Calculated properties

Crystal; Functional; Remark; lg(kf/s⁻¹) at 200 °C, site-normalised, unit coverages; lg(kf/s⁻¹) at 300 °C, site-normalised, unit coverages; lg(kf/s⁻¹) at 400 °C, site-normalised, unit coverages; log10 of the backward rate constant in site⁻¹ s⁻¹ at 300 °C and unit coverages
elementary step CH3NC(CH3)O* + O* → CH3C(O)NCH2* + OH* on Ru(10-15); harmonic transition-state theory on rev-vdW-DF2; this method missed its lab check on barriers; -4.6; -1.7; 0.4; 1.0
the reaction CH3N(CH2)CH2* + O* → CH3N(CH)CH2* + OH* on Mo(110); harmonic transition-state theory on r²SCAN+rVV10//rev-vdW-DF2; the same calculation in rev-vdW-DF2 missed its lab check on barriers; -0.8; 1.6; 3.3; 7.9